Calculated properties

LiAlS2 in P-4m2
functional: HSE06+BSE
refractive index at 589 nm with excitons: 2.256

IrMnTe4 in P2/m
functional: r2SCAN+rVV10
net moment: 0.5 μB per atom

ordered HgSe0.6Te0.4 in C2/m
functional: PET-OMAD-S (machine-learned potential)
lowest optical phonon at the zone centre (negative if imaginary): 17.33 cm⁻¹

BaMgPd2Zn2 in P-3m1, +1% biaxial strain in the (11-20) plane
functional: PET-OMat-S (machine-learned potential)
lowest optical phonon at the zone centre (negative if imaginary): 57.10 cm⁻¹

CNTi2V2 in Imm2
functional: SG4
volume: 12 Å³ per atom

FePb2 in Fmmm
functional: SevenNet-l3i5 (machine-learned potential)
volume: 22 Å³ per atom

wolframite-type ScNbO4 in P2/c
functional: r2SCAN+D3(BJ)
energy of formation: -3.4 eV per atom

Ag3CdPt6 in Pm
functional: r2SCAN meta-GGA
lowest optical phonon at the zone centre (negative if imaginary): 35.35 cm⁻¹

VNbP2 in Pmc21, on the lattice of VWP2
functional: HSE06 hybrid DFT
density of states within about 0.2 eV of the Fermi level: 0.262 states/eV per atom

AlFe2Zr2 in Immm, +3% uniaxial strain along [100]
functional: HSE12
density of states within about 0.2 eV of the Fermi level: 0.402 states/eV per atom
energy relative to the unstrained cell: 7.716 meV/atom
uniaxial stress, positive in tension: 5.429 GPa

Au3Cu2Sn in R32
functional: HSE06 hybrid DFT
density of states within about 0.2 eV of the Fermi level: 0.321 states/eV per atom

Cd2InO6Sb in R3
functional: SCAN
remark: doubtful: it includes the strain energy of another functional's geometry
energy of formation: -1.6 eV per atom

Ga6In2SSe7 in P3m1
functional: rVV10
volume: 27 Å³ per atom

Be2SSe4Zn3 in R3m, at 2 GPa
functional: GGA-PBEsol
static permittivity: 9

Mo4Nb3W in P4/mmm
functional: GGA-PBEsol
density of states within about 0.2 eV of the Fermi level: 0.544 states/eV per atom
shear modulus (Hill average): 97.47 GPa
Young's modulus (Hill average): 258.5 GPa
elastic constant C11: 430.1 GPa
elastic constant C12: 159.2 GPa
elastic constant C13: 157.1 GPa

CdCl6RhTl in P312, -0.5% biaxial strain in the (10-10) plane
functional: HSE06 hybrid DFT
calculated band gap: 3.3 eV

AlCuSi2Sr in I-4m2
functional: v2-sregTM
density of states within about 0.2 eV of the Fermi level: 0.249 states/eV per atom

beta-NV2
functional: DFT-LDA
remark: doubtful: it includes the strain energy of another functional's geometry
energy of formation: -1.3 eV per atom
lab value: formation enthalpy = -264.5 kJ/mol (298 K)

AsGaInP in P-4m2, -1.5% uniaxial strain along [001]
functional: HSE06 hybrid DFT
lowest optical phonon at the zone centre (negative if imaginary): 54.32 cm⁻¹

Sn2YZn in P4/nmm
functional: GGA-PBEsol
lowest optical phonon at the zone centre (negative if imaginary): 56.74 cm⁻¹

Au2ScTi in Pmma
functional: r2SCAN meta-GGA
density of states within about 0.2 eV of the Fermi level: 0.749 states/eV per atom
spin polarisation near the Fermi level: 20.97 %
largest spin moment on one atom: 0.605 μB

monoclinic ZrO2 in P21/c
functional: r2SCAN meta-GGA
transverse speed of sound in a polycrystal: 3.996 km/s
elastic Debye temperature: 582.6 K
lab value: ZrO2 (phase not stated): transverse speed of sound = 3660 m/s (ceramic, sample density 5.70 g/cm3)

calcite CCaO3 in R-3c, +0.75% biaxial strain in the (10-10) plane
functional: MN12-SX
calculated smallest direct gap: 7.355 eV

Al4CdP4Se in R3m
functional: GGA-PBEsol
lowest optical phonon at the zone centre (negative if imaginary): 39.05 cm⁻¹
mean electronic relative permittivity: 8.209
long-wavelength refractive index (mean over directions): 2.865
birefringence (extraordinary less ordinary index): 0.070